Computed values

1. amorphous Ga-Zn mixed oxide with a molar Ga-to-Zn ratio of 5:1, Ga atom (neighbours O at 1.88, 1.89, 1.89 and 1.90 Å; nearest metal Ga at 2.96 Å; 2.02 Å from the defect) at an O vacancy holding one H (charge 0; as H on metal; the missing O was bonded to 3 Ga; nearest metals Ga at 1.7 Å, Ga at 1.8 Å, Ga at 2.0 Å, Ga at 3.2 Å and Ga at 3.5 Å): LAK on r²SCAN geometries (remark: not checked against measurements; a learned potential made the glass; the isotropic part lacks core polarization; this form is never the stable one in HSE06) isotropic ⁶⁹Ga hyperfine coupling 506 MHz, principal ⁶⁹Ga hyperfine value (smallest in size) 485 MHz, principal ⁶⁹Ga hyperfine value (middle in size) 486 MHz, principal ⁶⁹Ga hyperfine value (largest in size) 547 MHz
2. amorphous In-Ga-Zn oxide (In:Ga:Zn = 2:3:1), Ga atom (neighbours O at 1.84, 1.87, 1.88 and 1.88 Å; nearest metal Ga at 3.23 Å; 4.31 Å from the defect) at an O vacancy holding one H (charge 0; as H on metal; the missing O was bonded to 2 In and 2 Ga; nearest metals In at 1.7 Å, Zn at 1.8 Å, Ga at 2.2 Å, Ga at 3.2 Å and Ga at 3.6 Å): LAK on r²SCAN geometries (remark: not checked against measurements; a learned potential made the glass; it may ionize in a larger cell; the isotropic part lacks core polarization; this form is never the stable one in HSE06) isotropic ⁶⁹Ga hyperfine coupling 102 MHz, principal ⁶⁹Ga hyperfine value (smallest in size) 99.0 MHz, principal ⁶⁹Ga hyperfine value (middle in size) 99.0 MHz, principal ⁶⁹Ga hyperfine value (largest in size) 109 MHz
3. amorphous In-Ga-Zn-O (In:Ga:Zn = 1:3:2), Ga atom (neighbours O at 1.81, 1.88 and 1.90 Å; nearest metal Zn at 2.92 Å; 1.73 Å from the defect) with the most spin in its sphere at an O vacancy (charge +1; the missing O was bonded to 2 Ga and 1 Zn; nearest metals Ga at 1.7 Å, Ga at 1.8 Å, Zn at 2.0 Å, Ga at 2.7 Å and Zn at 3.4 Å): LAK on r²SCAN geometries (remark: not checked against measurements; a learned potential made the glass; the isotropic part lacks core polarization; this form is never the stable one in HSE06) isotropic ⁶⁹Ga hyperfine coupling 1663 MHz, principal ⁶⁹Ga hyperfine value (smallest in size) 1590 MHz, principal ⁶⁹Ga hyperfine value (middle in size) 1592 MHz, principal ⁶⁹Ga hyperfine value (largest in size) 1808 MHz
4. Ga2O3 (amorphous), Ga atom (neighbours O at 1.89, 1.92, 2.09 and 2.09 Å; nearest metal Ga at 3.05 Å; 1.76 Å from the defect) with the most spin in its sphere at an O vacancy holding one H (charge 0; as H on metal; the missing O was bonded to 3 Ga; nearest metals Ga at 1.8 Å, Ga at 1.8 Å, Ga at 2.5 Å, Ga at 3.1 Å and Ga at 3.4 Å): DFT-r2SCAN (remark: not checked against measurements; a learned potential made the glass; this method's Ga and In couplings were 30 to 70% too small in two measured radicals; the isotropic part lacks core polarization; this form is never the stable one in HSE06) isotropic ⁶⁹Ga hyperfine coupling 2699 MHz, principal ⁶⁹Ga hyperfine value (smallest in size) 2638 MHz, principal ⁶⁹Ga hyperfine value (middle in size) 2641 MHz, principal ⁶⁹Ga hyperfine value (largest in size) 2818 MHz
5. amorphous In-Ga mixed oxide with a molar In-to-Ga ratio of 1:1, Ga atom (neighbours O at 1.87, 1.88 and 1.91 Å; nearest metal Ga at 3.19 Å; 1.82 Å from the defect) with the most spin in its sphere at an O vacancy (charge +1; the missing O was bonded to 3 In and 1 Ga; nearest metals Ga at 1.8 Å, In at 2.3 Å, In at 2.6 Å, In at 2.7 Å and Ga at 3.6 Å): DFT-r2SCAN (remark: not checked against measurements; a learned potential made the glass; this method's Ga and In couplings were 30 to 70% too small in two measured radicals; the isotropic part lacks core polarization; this form is never the stable one in HSE06) isotropic ⁶⁹Ga hyperfine coupling 2379 MHz, principal ⁶⁹Ga hyperfine value (smallest in size) 2314 MHz, principal ⁶⁹Ga hyperfine value (middle in size) 2317 MHz, principal ⁶⁹Ga hyperfine value (largest in size) 2507 MHz
6. amorphous In-Ga-Zn-O (In:Ga:Zn = 1:2:1), Ga atom (neighbours O at 1.85, 1.89, 2.06 and 2.08 Å; H at 1.69 Å; nearest metal Zn at 2.88 Å; 1.69 Å from the defect) at an O vacancy holding one H (charge 0; as H on metal; the missing O was bonded to 2 In, 1 Ga and 1 Zn; nearest metals In at 1.7 Å, Zn at 1.9 Å, Ga at 2.5 Å, In at 2.7 Å and Zn at 3.9 Å): LAK on r²SCAN geometries (remark: not checked against measurements; a learned potential made the glass; the isotropic part lacks core polarization; this form is never the stable one in HSE06) isotropic ⁶⁹Ga hyperfine coupling 488 MHz, principal ⁶⁹Ga hyperfine value (smallest in size) 465 MHz, principal ⁶⁹Ga hyperfine value (middle in size) 468 MHz, principal ⁶⁹Ga hyperfine value (largest in size) 530 MHz
7. amorphous Ga-Zn mixed oxide with a molar Ga-to-Zn ratio of 2:1, Ga atom (neighbours O at 1.86, 1.86, 1.89 and 1.94 Å; nearest metal Ga at 3.09 Å; 4.28 Å from the defect) at an O vacancy (charge +1; the missing O was bonded to 2 Ga and 2 Zn; nearest metals Ga at 1.8 Å, Ga at 2.0 Å, Zn at 2.5 Å, Zn at 2.5 Å and Zn at 2.8 Å): LAK on r²SCAN geometries (remark: not checked against measurements; a learned potential made the glass; the isotropic part lacks core polarization; this form is never the stable one in HSE06) isotropic ⁶⁹Ga hyperfine coupling 397 MHz, principal ⁶⁹Ga hyperfine value (smallest in size) 388 MHz, principal ⁶⁹Ga hyperfine value (middle in size) 389 MHz, principal ⁶⁹Ga hyperfine value (largest in size) 414 MHz
8. amorphous In-Ga-Zn-O (In:Ga:Zn = 1:4:1), Ga atom (neighbours O at 1.85, 1.91, 1.92 and 2.03 Å; H at 1.87 Å; nearest metal Ga at 2.86 Å; 1.87 Å from the defect) at an O vacancy holding two H (charge +1; as H2; the missing O was bonded to 1 In and 2 Ga; nearest metals Ga at 2.1 Å, In at 2.5 Å, Ga at 2.6 Å, Ga at 2.9 Å and Ga at 3.4 Å): DFT-r2SCAN (remark: not checked against measurements; a learned potential made the glass; this method's Ga and In couplings were 30 to 70% too small in two measured radicals; the isotropic part lacks core polarization; this form is never the stable one in HSE06) isotropic ⁶⁹Ga hyperfine coupling 601 MHz, principal ⁶⁹Ga hyperfine value (smallest in size) 559 MHz, principal ⁶⁹Ga hyperfine value (middle in size) 563 MHz, principal ⁶⁹Ga hyperfine value (largest in size) 681 MHz
9. amorphous In-Ga-Zn oxide (In:Ga:Zn = 1:3:6), Ga atom (neighbours O at 1.81, 1.82 and 1.82 Å; nearest metal Ga at 2.78 Å; 1.75 Å from the defect) at an O vacancy (charge +1; the missing O was bonded to 2 Ga and 1 Zn; nearest metals Ga at 1.7 Å, Ga at 1.8 Å, Zn at 2.6 Å, Zn at 3.2 Å and Ga at 3.3 Å): DFT-r2SCAN (remark: not checked against measurements; a learned potential made the glass; this method's Ga and In couplings were 30 to 70% too small in two measured radicals; the isotropic part lacks core polarization; this form is never the stable one in HSE06) isotropic ⁶⁹Ga hyperfine coupling 667 MHz, principal ⁶⁹Ga hyperfine value (smallest in size) 611 MHz, principal ⁶⁹Ga hyperfine value (middle in size) 612 MHz, principal ⁶⁹Ga hyperfine value (largest in size) 778 MHz
10. amorphous Ga-Zn oxide (Ga:Zn = 1:1), Ga atom (neighbours O at 1.84, 1.85, 1.87 and 1.87 Å; nearest metal Ga at 2.89 Å; 4.46 Å from the defect) at an O vacancy (charge +1; the missing O was bonded to 3 Ga; nearest metals Ga at 1.9 Å, Ga at 2.3 Å, Zn at 2.8 Å, Ga at 3.0 Å and Zn at 3.4 Å): DFT-r2SCAN (remark: not checked against measurements; a learned potential made the glass; this method's Ga and In couplings were 30 to 70% too small in two measured radicals; the isotropic part lacks core polarization; this form is never the stable one in HSE06) isotropic ⁶⁹Ga hyperfine coupling 66.2 MHz, principal ⁶⁹Ga hyperfine value (smallest in size) 63.9 MHz, principal ⁶⁹Ga hyperfine value (middle in size) 64.0 MHz, principal ⁶⁹Ga hyperfine value (largest in size) 70.8 MHz
11. amorphous In-Ga mixed oxide with a molar In-to-Ga ratio of 1:5, Ga atom (neighbours O at 1.81, 1.82 and 1.87 Å; nearest metal Ga at 2.74 Å; 1.84 Å from the defect) at an O vacancy (charge +1; the missing O was bonded to 3 Ga; nearest metals Ga at 1.8 Å, Ga at 2.2 Å, Ga at 2.4 Å, Ga at 3.4 Å and Ga at 3.5 Å): HSE06 on r²SCAN geometries (remark: not checked against measurements; a learned potential made the glass; this method's Ga and In couplings were 30 to 70% too small in two measured radicals; the isotropic part lacks core polarization; this form is never the stable one in HSE06) isotropic ⁶⁹Ga hyperfine coupling 699 MHz, principal ⁶⁹Ga hyperfine value (smallest in size) 642 MHz, principal ⁶⁹Ga hyperfine value (middle in size) 645 MHz, principal ⁶⁹Ga hyperfine value (largest in size) 810 MHz
12. amorphous Ga-Zn mixed oxide with a molar Ga-to-Zn ratio of 1:2, Ga atom (neighbours O at 1.89, 1.93 and 2.00 Å; nearest metal Zn at 3.09 Å; 2.67 Å from the defect) with the most spin in its sphere at an O vacancy holding one H (charge 0; as H on metal; the missing O was bonded to 1 Ga and 3 Zn; nearest metals Zn at 1.7 Å, Zn at 1.9 Å, Zn at 2.3 Å, Ga at 2.7 Å and Zn at 3.3 Å): HSE06 on r²SCAN geometries (remark: not checked against measurements; a learned potential made the glass; this method's Ga and In couplings were 30 to 70% too small in two measured radicals; the isotropic part lacks core polarization; this form is never the stable one in HSE06) isotropic ⁶⁹Ga hyperfine coupling 2432 MHz, principal ⁶⁹Ga hyperfine value (smallest in size) 2390 MHz, principal ⁶⁹Ga hyperfine value (middle in size) 2390 MHz, principal ⁶⁹Ga hyperfine value (largest in size) 2516 MHz
13. amorphous In-Ga mixed oxide with a molar In-to-Ga ratio of 1:2, Ga atom (neighbours O at 1.80, 1.84, 1.84 and 1.88 Å; nearest metal Ga at 2.95 Å; 2.62 Å from the defect) at interstitial H (charge 0; as H on metal; nearest metals Ga at 2.1 Å, Ga at 2.5 Å, In at 2.5 Å, Ga at 2.6 Å and Ga at 3.1 Å): HSE06 on r²SCAN geometries (remark: a learned potential made the glass; this method's Ga and In couplings were 30 to 70% too small in two measured radicals; the isotropic part lacks core polarization; this form is never the stable one in HSE06) isotropic ⁶⁹Ga hyperfine coupling -20.6 MHz, principal ⁶⁹Ga hyperfine value (smallest in size) -20.2 MHz, principal ⁶⁹Ga hyperfine value (middle in size) -20.6 MHz, principal ⁶⁹Ga hyperfine value (largest in size) -21.0 MHz
14. amorphous InGaZnO4, Ga atom (neighbours O at 1.77, 1.79 and 1.88 Å; nearest metal Zn at 2.94 Å; 1.78 Å from the defect) at an O vacancy (charge +1; the missing O was bonded to 2 Ga and 1 Zn; nearest metals Ga at 1.8 Å, Ga at 1.8 Å, Zn at 2.4 Å, Ga at 3.9 Å and In at 3.9 Å): HSE06 on r²SCAN geometries (remark: not checked against measurements; a learned potential made the glass; this method's Ga and In couplings were 30 to 70% too small in two measured radicals; the isotropic part lacks core polarization; this form is never the stable one in HSE06) isotropic ⁶⁹Ga hyperfine coupling 590 MHz, principal ⁶⁹Ga hyperfine value (smallest in size) 538 MHz, principal ⁶⁹Ga hyperfine value (middle in size) 542 MHz, principal ⁶⁹Ga hyperfine value (largest in size) 691 MHz
15. amorphous In-Ga-Zn-O (In:Ga:Zn = 5:1:3), Ga atom (neighbours O at 1.80, 1.83 and 1.90 Å; H at 1.68 Å; nearest metal Zn at 3.16 Å; 1.68 Å from the defect) at an O vacancy holding one H (charge 0; as H on metal; the missing O was bonded to 2 In, 1 Ga and 1 Zn; nearest metals Ga at 2.0 Å, In at 2.1 Å, In at 2.2 Å, Zn at 2.4 Å and In at 3.4 Å): HSE06 on r²SCAN geometries (remark: not checked against measurements; a learned potential made the glass; this method's Ga and In couplings were 30 to 70% too small in two measured radicals; the isotropic part lacks core polarization; this form is never the stable one in HSE06) isotropic ⁶⁹Ga hyperfine coupling 100 MHz, principal ⁶⁹Ga hyperfine value (smallest in size) 90.0 MHz, principal ⁶⁹Ga hyperfine value (middle in size) 90.0 MHz, principal ⁶⁹Ga hyperfine value (largest in size) 121 MHz
16. amorphous In-Ga-Zn-O (In:Ga:Zn = 3:1:2), Ga atom (neighbours O at 1.80, 1.81 and 1.84 Å; nearest metal Zn at 3.02 Å; 2.02 Å from the defect) at an O vacancy (charge +1; the missing O was bonded to 1 In, 1 Ga and 2 Zn; nearest metals Ga at 2.0 Å, Zn at 2.1 Å, Zn at 2.3 Å, In at 2.6 Å and Ga at 3.3 Å): HSE06 on r²SCAN geometries (remark: not checked against measurements; a learned potential made the glass; this method's Ga and In couplings were 30 to 70% too small in two measured radicals; the isotropic part lacks core polarization; this form is never the stable one in HSE06) isotropic ⁶⁹Ga hyperfine coupling 541 MHz, principal ⁶⁹Ga hyperfine value (smallest in size) 505 MHz, principal ⁶⁹Ga hyperfine value (middle in size) 506 MHz, principal ⁶⁹Ga hyperfine value (largest in size) 613 MHz
17. amorphous In-Ga mixed oxide with a molar In-to-Ga ratio of 3:1, Ga atom (neighbours O at 1.85, 1.86 and 1.92 Å; nearest metal In at 3.16 Å; 1.8 Å from the defect) with the most spin in its sphere at an O vacancy (charge +1; the missing O was bonded to 2 In and 1 Ga; nearest metals Ga at 1.8 Å, In at 2.5 Å, In at 2.6 Å, Ga at 2.9 Å and In at 3.6 Å): DFT-r2SCAN (remark: not checked against measurements; a learned potential made the glass; it may ionize in a larger cell; this method's Ga and In couplings were 30 to 70% too small in two measured radicals; the isotropic part lacks core polarization; this form is never the stable one in HSE06) isotropic ⁶⁹Ga hyperfine coupling 2199 MHz, principal ⁶⁹Ga hyperfine value (smallest in size) 2129 MHz, principal ⁶⁹Ga hyperfine value (middle in size) 2131 MHz, principal ⁶⁹Ga hyperfine value (largest in size) 2338 MHz
18. amorphous In-Ga-Zn-O (In:Ga:Zn = 4:2:3), Ga atom (neighbours O at 1.90, 1.91, 1.92, 1.95 and 2.12 Å; nearest metal In at 3.16 Å; 4.94 Å from the defect) at an O vacancy (charge +1; the missing O was bonded to 1 In, 1 Ga and 1 Zn; nearest metals Ga at 1.7 Å, Zn at 1.9 Å, In at 2.1 Å, In at 3.2 Å and Ga at 3.3 Å): HSE06 on r²SCAN geometries (remark: not checked against measurements; a learned potential made the glass; this method's Ga and In couplings were 30 to 70% too small in two measured radicals; the isotropic part lacks core polarization; this form is never the stable one in HSE06) isotropic ⁶⁹Ga hyperfine coupling 42.5 MHz, principal ⁶⁹Ga hyperfine value (smallest in size) 40.9 MHz, principal ⁶⁹Ga hyperfine value (middle in size) 41.2 MHz, principal ⁶⁹Ga hyperfine value (largest in size) 45.5 MHz
19. amorphous In-Ga-Zn-O (In:Ga:Zn = 1:1:4), Ga atom (neighbours O at 1.85, 1.85 and 1.87 Å; nearest metal Zn at 3.07 Å; 1.76 Å from the defect) with the most spin in its sphere at an O vacancy (charge +1; the missing O was bonded to 1 Ga and 2 Zn; nearest metals Ga at 1.8 Å, Zn at 2.0 Å, Zn at 2.3 Å, Zn at 3.1 Å and Zn at 3.1 Å): DFT-r2SCAN (remark: not checked against measurements; a learned potential made the glass; this method's Ga and In couplings were 30 to 70% too small in two measured radicals; the isotropic part lacks core polarization; this form is never the stable one in HSE06) isotropic ⁶⁹Ga hyperfine coupling 1952 MHz, principal ⁶⁹Ga hyperfine value (smallest in size) 1883 MHz, principal ⁶⁹Ga hyperfine value (middle in size) 1885 MHz, principal ⁶⁹Ga hyperfine value (largest in size) 2088 MHz